{"compound": "(001) face of monoclinic HfO2, reconstructed while bare and then modified by replacing O with 2 Cl at 2.8 per nm²", "system": "recoil ejection of HfCl from the surface, collective outward-normal kick to HfCl including bridging ligands, 5 Hf-O, 1 Hf-Cl and 1 Cl-Hf surface bonds, Hf 3.62 Å below the highest atom, 1.06 nm² cell, 0 K", "method": "r²SCAN", "average Hf-O bond length to the surface before the kick [Å]": 2.20, "Hf–Cl distance (bond to the surface, before recoil) [Å]": 2.89, "Cl–Hf distance (bond to the surface, before recoil) [Å]": 2.57, "Hf-Cl interatomic distance within the group, before the kick [Å]": 2.59, "net charge of the group from Bader analysis before the impulse [e]": 1.88, "Bader charge on the kicked Hf atom before the kick [e]": 2.56}